Calculated properties

D022 TaNi<sub>3</sub> / r2SCAN meta-GGA / resistivity ρ at 300 K 9.6 uOhm cm